PET-OMat-S (machine-learned potential) predicts that Ni2PdPt [I4/mmm] has a lowest zone-center optical phonon frequency (negative if imaginary) of 115.0 cm-1.

DFT-r2SCAN predicts that BiMg3Sb [P3m1] ((0001)-plane biaxial strain: +0.8%) has a lowest zone-center optical phonon frequency (negative if imaginary) of 65.83 cm-1.

MACE-MPA-0 (machine-learned potential) gives GeO8Si2Ti [P3m1] a lowest zone-center optical phonon frequency (negative if imaginary) of -178.8 cm-1.

PET-OMat-S+D3(BJ) (machine-learned potential) predicts that GaIn3SSe3 [P3m1] ((0001)-plane biaxial strain: +2.4%) has a lowest zone-center optical phonon frequency (negative if imaginary) of 17.56 cm-1.

MACE-MPA-0 (machine-learned potential) gives HfSi4Ta2Ti [R3m] a lowest zone-center optical phonon frequency (negative if imaginary) of 80.27 cm-1.

GFN1-xTB (tight binding) gives AlB3N4 [Imm2] (at 3 GPa) a lowest zone-center optical phonon frequency (negative if imaginary) of -325.1 cm-1.

PET-OMat-S (machine-learned potential) predicts that zincblende AlP ((110)-plane biaxial strain: -3%) has a lowest zone-center optical phonon frequency (negative if imaginary) of 441.7 cm-1.

Stillinger-Weber (force field) predicts that ordered HgS0.5Se0.5 [P3m1] ((0001)-plane biaxial strain: -0.75%) has a lowest zone-center optical phonon frequency (negative if imaginary) of 49.94 cm-1.

PET-OMat-S (machine-learned potential) predicts that Bi2K3O9Ta [P4/mmm] has a lowest zone-center optical phonon frequency (negative if imaginary) of -214.3 cm-1.

DFT-PBEsol predicts that CdMg2O4Zn [R-3m] has a lowest zone-center optical phonon frequency (negative if imaginary) of 87.88 cm-1, a direction-averaged optical dielectric constant of 4.412 and a zero-frequency electronic refractive index (directional average) of 2.100.

DFT-PBE predicts that wurtzite CdS has a lowest zone-center optical phonon frequency (negative if imaginary) of 40.55 cm-1.

DFT (LDA) predicts that W2Pt [Fm-3m] (on the lattice of W2Ni) has a lowest zone-center optical phonon frequency (negative if imaginary) of 202.9 cm-1.

DFT-PBEsol predicts that Al4AsGaP4 [R3m] (at 2 GPa) has a lowest zone-center optical phonon frequency (negative if imaginary) of 54.74 cm-1, a direction-averaged optical dielectric constant of 8.929, a zero-frequency electronic refractive index (directional average) of 2.988 and a refractive index difference ne − no of -0.007.

DFT-PBE predicts that BInN2 [R-3m] has a lowest zone-center optical phonon frequency (negative if imaginary) of -509.2 cm-1.

rev-vdW-DF2 gives CNNbTi [P4/mmm] a lowest zone-center optical phonon frequency (negative if imaginary) of 236.2 cm-1.

rev-vdW-DF2 predicts that AsCl6CuK2 [Fm-3m] has a lowest zone-center optical phonon frequency (negative if imaginary) of -48.98 cm-1.